With r2SCAN+D4, we obtain for CO₂ (space group Pbcn, No. 60) a ΔE (vs. Pa3̄ phase) of 13.24 meV atom⁻¹.